Relaxed structures from a DFT study of interstitial O near the interface of amorphous Al2O3 on amorphous SiO2

They can include metastable forms and reference structures, such as a clean host or a free molecule. Learned potentials proposed many of the starting structures, and made any amorphous part.

A periodic cell (Al52O149Si35, charge +1, net moment 1 μB), relaxed in r2SCAN:
236
Lattice="11 0 0 0 11 0 0 0 24.3453" pbc="T T T"
Al 2.433 8.292 0.041
O 2.897 6.34 0.094
Al 5.298 1.047 0.208
Al 2.575 2.991 0.166
Si 7.176 7.416 0.223
O 4.239 8.637 0.336
O 1.151 1.974 0.402
Si 8.962 5.146 0.428
Al 6.041 4.781 0.587
O 2.427 10.196 0.629
O 4.066 2.226 0.707
Al 1.006 0.221 0.759
Al 10.594 2.825 0.779
O 9.478 1.585 1.141
O 6.121 6.528 1.139
O 7.707 4.352 1.166
Al 9.892 7.714 1.248
O 8.141 8.282 1.249
Al 3.915 9.915 1.614
O 5.176 0.129 1.744
O 2.625 4.006 1.681
O 9.655 5.984 1.679
O 1.861 7.858 1.676
Al 2.452 6.141 1.862
O 5.487 4.145 2.12
O 0.014 3.642 2.271
Al 4.083 3.185 2.433
Al 8.537 1.28 2.523
O 0.679 10.85 2.493
O 10.527 8.565 2.579
O 7.539 10.85 2.743
Al 1.308 9.131 2.82
Al 7.431 9.111 2.785
Al 5.49 6.777 2.858
O 5.819 8.478 2.883
Al 7.173 4.108 2.997
O 7.134 2.273 3.115
Al 10.393 5.106 3.112
O 3.773 6.412 3.075
Al 5.946 0.854 3.233
O 1.356 5.599 3.208
O 3.1 9.787 3.164
Al 1.512 3.697 3.257
O 4.473 1.911 3.624
O 8.808 4.318 3.756
Al 0.354 0.835 3.914
O 9.639 1.379 3.927
O 1.682 1.992 3.88
O 6.446 5.653 3.925
O 3.144 3.946 4.113
O 8.375 8.447 4.092
O 10.043 6.361 4.293
Al 10.189 8.082 4.313
O 0.975 8.567 4.491
Al 2.968 5.71 4.593
Al 3.889 10.244 4.655
O 5.58 10.79 4.657
O 0.416 4.138 4.767
Al 3.228 2.257 4.948
Al 9.061 5.266 5.344
Al 9.258 2.295 5.389
O 0.252 10.883 5.454
O 3.012 0.495 5.582
O 10.961 2.999 5.595
O 3.552 8.79 5.614
O 4.331 5.694 5.735
Al 6.154 5.975 5.725
Al 7.858 8.244 5.794
Al 1.871 8.305 5.937
O 1.96 6.558 6.05
O 8.463 3.68 6.132
O 7.965 6.431 6.066
O 6.062 7.759 6.127
O 7.976 10.046 6.137
Al 6.508 0.035 6.197
O 9.84 8.369 6.182
O 6.673 1.705 6.45
Al 9.711 10.389 6.458
Al 1.607 0.13 6.581
O 3.438 2.988 6.613
O 9.515 1.217 6.734
O 10.274 5.463 6.688
O 6.06 4.593 6.946
Al 4.712 8.558 6.895
Al 7.104 3.202 7.14
Al 10.882 3.92 7.148
Al 4.29 4.548 7.195
O 1.68 9.488 7.338
O 5.582 10.038 7.258
Al 9.791 6.909 7.595
O 1.268 1.421 7.718
O 1.481 4.221 7.707
Al 1.808 5.94 7.738
Al 2.491 2.798 8.246
O 10.111 10.461 8.205
O 3.493 5.852 8.299
Al 10.512 1.271 8.365
O 10.069 3.06 8.444
O 0.446 6.936 8.422
O 8.75 8.102 8.52
O 3.991 8.759 8.529
O 8.699 5.659 8.745
O 7.297 3.291 8.941
O 4.216 3.572 8.902
Al 2.413 9.385 9.009
Al 5.694 9.619 9.002
Al 8.912 9.695 9.243
O 7.306 10.393 9.323
Al 8.917 4.018 9.399
Al 7.724 6.974 9.397
O 6.207 7.912 9.607
O 5.038 0.133 9.713
Al 5.759 3.629 9.818
O 1.901 2.716 9.942
O 2.415 10.856 9.968
Al 3.667 5.352 10.12
O 10.828 1.008 10.2
O 1.731 5.445 10.201
Al 0.657 6.871 10.203
O 1.869 8.204 10.29
O 5.561 5.279 10.357
Al 6.651 0.653 10.516
Al 1.569 1.227 10.833
O 8.281 1.245 10.901
O 9.77 4.148 10.913
O 9.483 9.868 10.856
O 5.884 2.411 11.106
O 7.75 6.709 11.127
O 3.975 6.871 11.111
O 10.287 7.237 11.138
Al 4.011 10.834 11.112
Si 9.626 0.416 11.219
Al 5.834 6.965 11.21
Al 1.492 3.936 11.277
Si 2.904 7.987 11.611
O 3.299 4.143 11.676
O 3.671 9.322 11.867
O 5.792 10.92 11.939
O 3.055 0.972 12.079
Si 9.033 7.071 12.123
O 0.915 2.371 12.211
O 7.577 3.984 12.225
Si 9.155 4.295 12.409
Si 6.414 2.972 12.598
O 0.882 4.976 12.591
O 10.142 0.633 12.734
O 1.968 7.389 12.767
O 6.003 7.77 12.77
O 9.245 5.765 13.049
O 8.57 8.265 13.099
Si 10.758 2.011 13.339
O 5.295 3.888 13.325
Si 3.688 4.032 13.275
O 9.718 3.215 13.438
Si 6.081 0.249 13.501
O 6.842 1.698 13.502
Si 1.624 6.006 13.575
Si 3.223 1.109 13.717
Si 7.082 8.418 13.775
O 3.1 2.698 14.004
O 3.048 5.317 14.034
O 6.888 10.02 14.111
O 4.642 0.504 14.187
O 2.12 0.223 14.478
O 0.649 6.414 14.769
O 0.137 1.746 14.875
O 7.073 7.721 15.232
Si 1.054 0.652 15.626
Si 10.962 6.543 16.212
O 0.247 10.392 16.182
O 10.323 8.015 16.441
O 9.787 5.45 16.453
O 1.82 1.351 16.839
Si 6.868 7.853 16.823
O 5.38 7.323 17.176
O 1.135 6.321 17.288
O 7.093 9.43 17.274
Si 10.678 9.351 17.28
O 8.141 1.201 17.624
O 7.776 6.738 17.569
O 1.721 3.79 17.678
Si 8.822 5.531 17.764
O 3.2 8.37 17.908
O 8.172 4.027 17.968
Si 1.863 2.266 18.147
O 9.435 9.991 18.069
Si 7.949 10.593 18.072
Si 1.869 5.285 18.262
O 3.424 5.74 18.279
Si 4.226 7.161 18.259
O 0.701 8.977 18.462
Si 7.996 2.534 18.608
O 3.286 2.037 18.889
O 9.734 6.067 19.002
Si 2.201 9.017 18.995
O 0.725 1.79 19.228
O 2.591 10.544 19.25
O 6.516 2.287 19.266
O 7.25 10.75 19.541
O 1.127 5.279 19.715
O 4.774 7.333 19.794
Si 3.304 0.802 19.94
O 9.04 2.459 19.873
Si 6.317 0.932 20.16
O 4.805 0.412 20.253
Si 10.678 5.764 20.281
O 2.38 8.138 20.351
Si 0.767 1.405 20.819
Si 3.738 7.555 21.025
O 9.772 4.718 21.106
O 10.931 0.087 21.233
O 2.348 1.221 21.208
Si 9.557 3.156 21.256
O 10.976 6.897 21.367
O 6.646 1.277 21.676
O 0.017 2.563 21.66
O 3.465 6.202 21.856
O 4.359 8.653 22.035
O 9.884 9.003 22.223
O 8.481 2.901 22.437
Si 10.116 10.558 22.543
Si 0.007 7.893 22.62
O 8.714 0.306 22.817
Si 7.687 1.552 22.86
O 1.515 8.412 22.926
O 2.583 4.039 23.169
Si 3.502 5.352 23.226
Si 5.088 9.172 23.351
O 5.096 10.75 23.43
O 6.523 8.406 23.509
O 5.021 4.899 23.588
O 8.082 6.234 23.89
O 10.921 10.614 23.932
O 10.541 7.338 24.064
O 6.829 1.784 24.206
O 10.029 4.165 24.151

A periodic cell (Al52O149Si35, charge +1, net moment 1 μB), relaxed in r2SCAN:
236
Lattice="11 0 0 0 11 0 0 0 24.3453" pbc="T T T"
Al 2.557 2.813 0.03
Al 5.389 0.938 0.119
O 2.863 6.288 0.082
Si 7.204 7.38 0.186
O 1.084 1.881 0.316
O 4.227 8.634 0.324
Si 8.965 5.121 0.386
O 4.106 2.082 0.507
Al 6.04 4.747 0.516
O 2.423 10.238 0.587
Al 0.919 0.154 0.745
Al 10.565 2.75 0.796
O 7.702 4.321 1.105
O 6.145 6.488 1.101
O 9.488 1.489 1.166
Al 9.92 7.728 1.204
O 8.157 8.268 1.211
O 2.631 3.656 1.62
O 9.618 5.999 1.634
O 1.879 7.936 1.643
Al 3.89 9.934 1.585
O 5.213 0.084 1.702
Al 2.401 6.248 1.8
O 5.472 4.045 2.015
Al 4.154 2.942 2.189
O 10.939 3.471 2.379
O 0.682 10.823 2.511
Al 8.55 1.242 2.555
O 10.564 8.478 2.604
Al 5.506 6.748 2.794
Al 7.478 9.057 2.788
O 7.56 10.8 2.776
Al 7.136 4.074 2.948
O 1.257 5.449 2.891
O 5.87 8.424 2.902
Al 1.313 9.128 2.859
Al 10.391 5.085 2.961
O 3.772 6.378 2.97
O 7.132 2.243 3.098
Al 1.582 3.61 3.076
Al 5.97 0.792 3.219
O 3.118 9.783 3.163
O 4.447 1.839 3.551
O 8.774 4.445 3.653
Al 0.339 0.831 3.912
O 6.333 5.566 3.882
O 9.636 1.357 3.967
O 1.635 2.012 3.957
O 3.103 3.915 4.081
O 8.433 8.352 4.076
O 10.235 6.218 4.334
Al 10.228 7.994 4.342
Al 3.218 5.596 4.486
O 1 8.542 4.53
Al 3.903 10.234 4.667
O 5.591 10.763 4.659
Al 3.233 2.268 4.927
Al 9.411 2.358 5.416
O 10.787 3.442 5.401
Al 9.156 5.13 5.378
O 1.677 6.017 5.38
O 0.272 10.886 5.465
O 3.031 0.501 5.579
O 3.553 8.776 5.641
Al 6.203 5.94 5.707
O 4.324 5.791 5.793
Al 7.899 8.187 5.79
O 7.988 6.354 5.912
O 8.314 3.612 6.005
Al 1.855 8.456 6.019
O 7.995 10.02 6.097
O 6.111 7.713 6.172
O 9.856 8.321 6.199
Al 6.512 10.997 6.214
Al 9.707 10.42 6.458
Al 1.616 0.212 6.585
O 6.524 1.641 6.59
O 3.452 3.014 6.595
O 1.793 6.77 6.581
O 9.519 1.233 6.738
O 10.252 5.511 6.787
O 6.031 4.585 6.933
Al 4.729 8.495 6.919
Al 0.001 3.972 7.039
Al 7.049 3.161 7.117
Al 4.272 4.585 7.228
O 5.604 9.975 7.263
O 1.685 9.601 7.391
O 1.268 1.504 7.696
O 1.55 4.26 7.737
Al 9.806 6.936 7.702
O 10.115 10.493 8.202
Al 10.504 1.336 8.346
Al 2.533 2.818 8.252
Al 1.78 5.896 8.281
O 10.109 3.138 8.361
O 3.563 5.869 8.404
O 8.715 8.151 8.532
O 3.972 8.763 8.538
O 0.345 6.97 8.659
O 8.641 5.723 8.762
O 7.328 3.318 8.914
O 4.255 3.562 8.902
Al 2.427 9.436 9.045
Al 5.689 9.637 9.014
Al 8.911 9.743 9.243
Al 8.947 4.07 9.334
O 7.301 10.425 9.329
Al 7.703 7.035 9.441
O 5.034 0.146 9.723
O 6.183 7.951 9.658
Al 5.807 3.653 9.804
O 1.913 2.767 9.946
O 2.418 10.908 9.989
O 10.825 1.074 10.182
Al 3.758 5.378 10.207
O 1.747 5.526 10.151
O 1.9 8.256 10.339
O 5.603 5.295 10.405
Al 0.635 6.969 10.418
Al 6.653 0.682 10.52
Al 1.568 1.279 10.837
O 9.497 9.916 10.849
O 8.28 1.282 10.906
O 9.764 4.215 10.88
O 5.886 2.435 11.097
Al 4.022 10.883 11.136
Si 9.632 0.464 11.209
O 7.75 6.79 11.178
O 4.002 6.907 11.178
Al 1.486 3.977 11.275
Al 5.855 7.014 11.272
O 10.277 7.362 11.313
O 3.292 4.202 11.677
Si 2.937 8.04 11.658
O 3.687 9.38 11.914
O 5.8 10.962 11.957
O 3.068 1.038 12.077
O 0.921 2.418 12.208
O 7.57 4.012 12.195
Si 8.996 7.127 12.226
Si 9.146 4.332 12.382
O 0.866 5.049 12.534
Si 6.411 3.006 12.588
O 10.165 0.667 12.72
O 1.953 7.426 12.763
O 5.984 7.815 12.831
O 9.202 5.778 13.083
O 8.54 8.316 13.198
Si 10.76 2.05 13.332
O 5.286 3.923 13.312
Si 3.681 4.073 13.284
O 9.71 3.243 13.401
Si 6.07 0.3 13.523
O 6.836 1.745 13.512
Si 1.597 6.03 13.562
Si 3.209 1.157 13.716
Si 7.045 8.469 13.85
O 3.082 2.745 14.009
O 3.028 5.357 14.026
O 4.627 0.564 14.197
O 6.849 10.071 14.169
O 2.094 0.252 14.435
O 0.625 6.427 14.758
O 0.134 1.787 14.871
O 7.043 7.752 15.289
Si 1.028 0.653 15.596
O 0.196 10.393 16.116
Si 10.944 6.531 16.207
O 9.758 5.448 16.438
O 10.317 8.006 16.439
O 1.819 1.29 16.826
Si 6.85 7.847 16.882
O 5.376 7.268 17.202
Si 10.666 9.36 17.247
O 1.114 6.27 17.277
O 7.056 9.42 17.347
O 8.129 1.19 17.618
O 7.778 6.737 17.605
O 1.69 3.723 17.66
Si 8.818 5.52 17.768
O 3.183 8.309 17.88
O 8.175 4.015 17.968
O 9.427 9.986 18.05
Si 1.86 2.203 18.138
Si 7.945 10.592 18.097
Si 1.847 5.22 18.24
O 3.403 5.673 18.247
Si 4.197 7.097 18.255
O 0.714 9.02 18.413
Si 7.995 2.523 18.605
O 3.292 1.997 18.868
O 9.748 6.042 18.996
Si 2.206 8.989 18.965
O 0.741 1.687 19.222
O 2.654 10.493 19.248
O 6.516 2.293 19.262
O 7.292 10.773 19.583
O 1.118 5.201 19.697
O 4.725 7.261 19.796
Si 3.335 0.771 19.93
O 9.05 2.426 19.863
Si 6.337 0.953 20.178
O 4.836 0.405 20.26
Si 10.683 5.711 20.274
O 2.338 8.092 20.311
Si 0.799 1.357 20.826
Si 3.672 7.49 21.011
O 9.752 4.685 21.1
O 2.385 1.19 21.204
Si 9.588 3.115 21.24
O 10.987 0.059 21.323
O 0.017 6.823 21.363
O 0.071 2.564 21.61
O 6.642 1.335 21.69
O 3.385 6.138 21.834
O 4.319 8.567 22.03
O 9.902 8.929 22.158
O 8.577 2.829 22.47
Si 0.043 7.849 22.589
Si 10.112 10.469 22.568
O 8.697 0.211 22.758
Si 7.736 1.498 22.846
O 1.544 8.378 22.87
O 2.555 3.976 23.139
Si 3.453 5.3 23.207
Si 5.09 9.095 23.312
O 5.158 10.667 23.344
O 4.988 4.878 23.547
O 6.519 8.33 23.465
O 8.1 6.204 23.834
O 10.58 7.305 24.044
O 10.834 10.434 24.004
O 6.908 1.706 24.216
O 10.08 4.141 24.205
Al 2.416 8.377 24.334

A periodic cell (Al52O149Si35, charge +2), relaxed in r2SCAN:
236
Lattice="11 0 0 0 11 0 0 0 24.3453" pbc="T T T"
Al 2.349 8.432 0.024
Al 5.314 1.046 0.092
Al 2.443 2.92 0.113
O 2.842 6.376 0.18
Si 7.08 7.468 0.229
O 0.982 1.957 0.302
O 4.143 8.765 0.328
Si 8.84 5.199 0.378
O 4.028 2.191 0.491
Al 5.942 4.86 0.568
O 2.296 10.33 0.598
Al 10.463 2.83 0.747
Al 0.784 0.24 0.773
O 7.6 4.391 1.126
O 9.441 1.537 1.192
O 6.013 6.593 1.156
Al 9.824 7.793 1.203
O 8.063 8.34 1.237
O 9.487 6.068 1.625
Al 3.778 10.078 1.561
O 5.119 0.217 1.697
O 1.839 8.029 1.68
O 2.558 3.703 1.75
Al 2.344 6.347 1.907
O 5.386 4.14 2.064
Al 4.107 2.988 2.159
O 10.853 3.583 2.288
O 0.555 10.905 2.539
Al 8.483 1.297 2.57
O 10.5 8.565 2.571
Al 7.405 9.116 2.822
O 7.476 10.866 2.786
O 1.118 5.557 2.882
Al 5.393 6.826 2.888
Al 1.245 9.233 2.853
Al 7.082 4.151 2.965
Al 10.261 5.165 2.953
O 5.794 8.5 2.984
O 7.063 2.308 3.088
O 3.05 9.914 3.15
Al 5.899 0.893 3.206
Al 1.435 3.713 3.192
O 3.648 6.465 3.171
O 4.387 1.996 3.593
O 8.695 4.411 3.721
O 1.615 2.007 3.867
O 6.329 5.659 3.898
Al 0.262 0.893 3.981
O 9.517 1.385 4.045
O 8.393 8.424 4.091
O 10.116 6.322 4.274
Al 10.205 8.041 4.294
O 2.807 4.081 4.354
O 0.987 8.549 4.489
Al 3.863 10.307 4.643
O 5.549 10.89 4.67
O 0.244 3.998 4.801
Al 3.052 5.763 4.764
Al 3.129 2.337 4.936
Al 9.152 5.232 5.315
O 0.261 10.85 5.469
O 2.992 0.547 5.573
Al 8.877 2.007 5.575
O 0.074 2.908 5.631
O 3.585 8.823 5.585
Al 6.204 5.971 5.714
O 4.408 5.729 5.837
Al 7.909 8.202 5.795
Al 1.9 8.319 5.939
O 7.989 6.368 6.006
Al 6.587 0.015 6.135
O 1.994 6.572 6.088
O 8.043 10.026 6.125
O 7.117 1.706 6.212
O 8.688 3.651 6.229
O 6.127 7.77 6.161
O 9.865 8.321 6.199
Al 9.79 10.283 6.527
Al 1.621 0.134 6.585
O 3.47 2.977 6.633
O 10.333 5.475 6.702
O 9.622 1.119 6.851
O 6.117 4.508 6.877
Al 4.764 8.613 6.861
Al 7.233 3.238 7.171
Al 10.769 3.865 7.182
Al 4.347 4.503 7.243
O 5.633 10.11 7.243
O 1.724 9.489 7.336
Al 9.85 6.89 7.634
O 1.416 4.169 7.7
O 1.294 1.391 7.754
Al 1.793 5.878 7.775
Al 2.485 2.792 8.252
O 3.486 5.767 8.327
O 10.188 10.359 8.277
Al 10.573 1.203 8.452
O 10.07 2.986 8.53
O 0.477 6.931 8.457
O 8.781 8.05 8.548
O 4.053 8.772 8.494
O 8.708 5.585 8.767
O 4.28 3.501 8.892
O 7.317 3.235 8.953
Al 2.471 9.385 9.009
Al 5.753 9.611 8.998
Al 8.959 9.633 9.306
O 7.369 10.373 9.324
Al 7.746 6.92 9.414
Al 8.945 3.962 9.488
O 6.248 7.898 9.61
O 5.107 0.117 9.725
Al 5.775 3.596 9.847
O 1.923 2.712 9.958
O 2.485 10.856 9.97
Al 3.675 5.345 10.16
O 1.747 5.44 10.218
Al 0.697 6.876 10.242
O 10.895 0.941 10.259
O 5.588 5.262 10.349
O 1.919 8.208 10.286
Al 6.712 0.632 10.539
Al 1.636 1.219 10.866
O 8.345 1.236 10.901
O 9.492 9.84 10.928
O 9.852 4.14 10.961
O 5.934 2.387 11.129
O 7.776 6.688 11.15
O 4.011 6.87 11.117
Al 4.073 10.827 11.124
Al 5.862 6.958 11.217
O 10.306 7.232 11.155
Si 9.669 0.39 11.274
Al 1.497 3.934 11.3
Si 2.939 7.987 11.621
O 3.331 4.14 11.676
O 3.711 9.319 11.881
O 5.85 10.906 11.959
O 3.12 0.978 12.079
Si 9.058 7.061 12.15
O 0.952 2.348 12.234
O 7.639 3.96 12.207
Si 9.213 4.287 12.45
Si 6.466 2.966 12.614
O 0.913 4.939 12.64
O 1.984 7.37 12.746
O 10.162 0.627 12.788
O 6.028 7.779 12.768
O 9.277 5.761 13.081
O 8.586 8.245 13.132
O 5.345 3.898 13.313
Si 3.735 4.036 13.277
Si 10.8 2.006 13.373
Si 6.125 0.248 13.524
O 6.89 1.696 13.522
O 9.751 3.203 13.481
Si 1.662 5.991 13.582
Si 3.269 1.112 13.72
Si 7.095 8.414 13.798
O 3.152 2.701 14.007
O 3.106 5.33 14.027
O 6.924 10.015 14.139
O 4.683 0.505 14.198
O 2.153 0.215 14.448
O 0.706 6.424 14.782
O 0.196 1.758 14.905
O 7.035 7.707 15.248
Si 1.097 0.624 15.612
O 0.256 10.368 16.128
Si 10.98 6.522 16.205
O 9.791 5.437 16.418
O 10.333 7.992 16.426
O 1.885 1.273 16.838
Si 6.854 7.83 16.843
O 5.387 7.27 17.233
Si 10.68 9.345 17.236
O 1.121 6.271 17.309
O 7.071 9.406 17.299
O 8.132 1.18 17.578
O 7.792 6.723 17.561
O 1.68 3.717 17.679
Si 8.834 5.508 17.733
O 8.182 4.007 17.925
O 3.172 8.277 17.89
O 9.43 9.981 18.017
Si 1.871 2.196 18.142
Si 7.946 10.583 18.057
Si 1.852 5.212 18.261
O 3.413 5.653 18.271
Si 4.201 7.08 18.282
O 0.699 9.003 18.427
Si 7.997 2.516 18.558
O 3.289 2.014 18.907
O 9.743 6.032 18.979
Si 2.195 8.983 18.961
O 0.738 1.656 19.204
O 6.51 2.282 19.203
O 2.661 10.489 19.205
O 7.285 10.768 19.541
O 1.115 5.208 19.717
O 9.043 2.425 19.825
O 4.696 7.263 19.832
Si 3.327 0.755 19.927
Si 6.324 0.947 20.128
O 4.833 0.382 20.238
Si 10.67 5.716 20.267
O 2.307 8.116 20.327
Si 0.786 1.353 20.811
Si 3.64 7.529 21.039
O 9.722 4.687 21.076
O 2.36 1.134 21.202
Si 9.586 3.113 21.199
O 10.903 0.112 21.339
O 10.975 6.826 21.369
O 6.619 1.381 21.633
O 0.088 2.602 21.562
O 3.325 6.213 21.906
O 4.269 8.646 22.026
O 9.869 8.952 22.125
O 8.599 2.785 22.436
Si 10.985 7.86 22.588
Si 10.036 10.487 22.57
O 8.592 0.175 22.759
Si 7.688 1.504 22.816
O 1.476 8.393 22.903
O 2.426 4.097 23.238
Si 3.377 5.384 23.283
Si 5.009 9.201 23.312
O 5.062 10.776 23.324
O 6.432 8.44 23.504
O 4.906 4.923 23.588
O 7.944 6.277 23.855
O 10.469 7.343 24.036
O 10.733 10.472 24.017
O 6.857 1.76 24.175
O 9.93 4.209 24.16

A periodic cell (Al52O149Si35, charge +2), relaxed in r2SCAN:
236
Lattice="11 0 0 0 11 0 0 0 24.3453" pbc="T T T"
Al 2.355 8.437 0.023
Al 5.32 1.049 0.091
Al 2.45 2.924 0.112
O 2.848 6.38 0.178
Si 7.087 7.471 0.228
O 0.99 1.961 0.302
O 4.15 8.767 0.329
Si 8.846 5.201 0.376
O 4.035 2.194 0.49
Al 5.949 4.863 0.567
O 2.304 10.333 0.597
Al 10.47 2.833 0.747
Al 0.793 0.244 0.773
O 7.607 4.394 1.124
O 9.447 1.541 1.191
O 6.02 6.596 1.155
Al 9.831 7.797 1.2
O 8.069 8.343 1.236
O 9.495 6.07 1.622
Al 3.785 10.08 1.561
O 5.125 0.221 1.697
O 2.564 3.708 1.749
O 1.844 8.032 1.678
Al 2.35 6.351 1.905
O 5.392 4.144 2.063
Al 4.114 2.992 2.158
O 10.86 3.587 2.287
O 0.563 10.909 2.539
Al 8.489 1.301 2.568
O 10.506 8.569 2.569
Al 7.411 9.12 2.82
O 7.482 10.869 2.785
O 1.124 5.562 2.881
Al 5.399 6.83 2.886
Al 1.251 9.236 2.851
Al 7.089 4.154 2.963
Al 10.268 5.168 2.952
O 5.8 8.504 2.981
O 7.069 2.311 3.087
O 3.056 9.917 3.149
Al 5.905 0.897 3.205
Al 1.441 3.717 3.19
O 3.654 6.47 3.169
O 4.394 2 3.592
O 8.701 4.415 3.719
O 1.621 2.011 3.866
O 6.335 5.664 3.897
Al 0.268 0.897 3.98
O 9.523 1.389 4.044
O 8.399 8.428 4.089
O 10.121 6.326 4.272
Al 10.211 8.045 4.293
O 2.814 4.085 4.352
O 0.993 8.552 4.488
Al 3.869 10.31 4.642
O 5.555 10.894 4.668
O 0.253 4.003 4.8
Al 3.057 5.767 4.763
Al 3.135 2.341 4.934
Al 9.157 5.236 5.313
O 0.267 10.854 5.467
O 2.998 0.551 5.572
Al 8.882 2.011 5.573
O 0.079 2.913 5.629
O 3.59 8.827 5.584
Al 6.209 5.975 5.712
O 4.413 5.733 5.835
Al 7.914 8.206 5.794
Al 1.906 8.323 5.939
O 7.995 6.372 6.005
Al 6.593 0.019 6.134
O 2 6.576 6.087
O 8.048 10.03 6.124
O 7.122 1.71 6.21
O 8.691 3.655 6.226
O 6.132 7.774 6.159
O 9.871 8.325 6.197
Al 9.796 10.287 6.526
Al 1.627 0.138 6.584
O 3.475 2.981 6.631
O 10.338 5.479 6.701
O 9.627 1.124 6.849
O 6.122 4.512 6.875
Al 4.77 8.617 6.86
Al 7.238 3.242 7.169
Al 10.777 3.869 7.18
Al 4.352 4.507 7.241
O 5.638 10.114 7.242
O 1.729 9.494 7.335
Al 9.855 6.894 7.632
O 1.423 4.174 7.698
O 1.3 1.396 7.752
Al 1.799 5.883 7.775
Al 2.492 2.797 8.251
O 3.493 5.771 8.326
O 10.194 10.364 8.275
Al 10.578 1.208 8.45
O 10.076 2.991 8.528
O 0.482 6.936 8.455
O 8.786 8.055 8.546
O 4.058 8.777 8.493
O 8.713 5.59 8.765
O 4.286 3.504 8.889
O 7.322 3.24 8.951
Al 2.476 9.39 9.008
Al 5.758 9.616 8.997
Al 8.964 9.638 9.305
O 7.373 10.378 9.323
Al 7.751 6.925 9.412
Al 8.95 3.967 9.486
O 6.253 7.903 9.608
O 5.112 0.122 9.724
Al 5.78 3.6 9.845
O 1.928 2.717 9.957
O 2.49 10.861 9.969
O 1.752 5.445 10.216
Al 3.679 5.351 10.159
Al 0.702 6.881 10.24
O 10.9 0.946 10.257
O 5.592 5.267 10.347
O 1.924 8.213 10.285
Al 6.717 0.637 10.538
Al 1.641 1.224 10.864
O 8.35 1.241 10.899
O 9.497 9.845 10.926
O 9.857 4.145 10.959
O 5.939 2.392 11.127
O 7.781 6.693 11.148
O 4.016 6.876 11.116
Al 4.078 10.832 11.123
Al 5.867 6.964 11.215
O 10.311 7.237 11.152
Si 9.674 0.395 11.272
Al 1.501 3.939 11.298
Si 2.944 7.993 11.62
O 3.336 4.145 11.674
O 3.715 9.325 11.88
O 5.855 10.912 11.958
O 3.124 0.982 12.079
Si 9.063 7.066 12.148
O 0.957 2.353 12.233
O 7.645 3.966 12.204
Si 9.218 4.293 12.448
Si 6.471 2.972 12.611
O 0.918 4.944 12.638
O 1.988 7.375 12.744
O 10.168 0.632 12.786
O 6.033 7.785 12.766
O 9.282 5.765 13.079
O 8.591 8.251 13.13
O 5.35 3.904 13.311
Si 3.74 4.042 13.275
Si 10.804 2.011 13.371
Si 6.131 0.254 13.522
O 6.895 1.702 13.52
O 9.755 3.208 13.479
Si 1.666 5.996 13.58
Si 3.275 1.118 13.72
Si 7.101 8.42 13.795
O 3.158 2.708 14.005
O 3.11 5.336 14.025
O 6.93 10.021 14.137
O 4.689 0.511 14.197
O 2.16 0.223 14.451
O 0.709 6.43 14.779
O 0.2 1.762 14.904
O 7.041 7.712 15.245
Si 1.1 0.63 15.613
O 0.262 10.371 16.125
Si 10.984 6.527 16.202
O 9.797 5.44 16.417
O 10.334 7.997 16.424
O 1.882 1.279 16.843
Si 6.861 7.837 16.84
O 5.392 7.281 17.231
Si 10.685 9.349 17.234
O 1.126 6.28 17.305
O 7.08 9.412 17.294
O 8.137 1.186 17.577
O 7.796 6.728 17.557
O 1.693 3.727 17.674
Si 8.839 5.513 17.731
O 8.186 4.012 17.926
O 3.184 8.297 17.895
O 9.437 9.988 18.016
Si 1.877 2.207 18.143
Si 7.953 10.588 18.055
Si 1.86 5.222 18.257
O 3.418 5.669 18.268
Si 4.208 7.094 18.282
O 0.704 9.003 18.424
Si 8.001 2.521 18.558
O 3.297 2.019 18.902
O 9.748 6.039 18.975
Si 2.198 8.992 18.965
O 0.745 1.68 19.212
O 6.516 2.286 19.206
O 2.647 10.501 19.223
O 7.29 10.771 19.539
O 1.122 5.216 19.713
O 9.048 2.431 19.825
O 4.704 7.272 19.832
Si 3.331 0.766 19.93
Si 6.329 0.948 20.126
O 4.836 0.382 20.231
Si 10.677 5.725 20.263
O 2.312 8.118 20.326
Si 0.796 1.367 20.817
Si 3.647 7.532 21.038
O 9.731 4.695 21.071
O 2.373 1.161 21.206
Si 9.585 3.122 21.199
O 10.929 0.111 21.339
O 10.979 6.836 21.365
O 6.619 1.375 21.634
O 0.08 2.602 21.576
O 3.333 6.215 21.903
O 4.271 8.649 22.028
O 9.874 8.961 22.125
O 8.582 2.809 22.427
Si 10.989 7.867 22.586
Si 10.051 10.496 22.568
O 8.615 0.2 22.75
Si 7.691 1.515 22.812
O 1.481 8.398 22.902
O 2.432 4.1 23.236
Si 3.384 5.387 23.282
Si 5.015 9.204 23.313
O 5.066 10.779 23.325
O 6.439 8.443 23.503
O 4.912 4.925 23.587
O 7.95 6.28 23.853
O 10.473 7.347 24.032
O 10.742 10.475 24.017
O 6.863 1.762 24.174
O 9.935 4.21 24.158
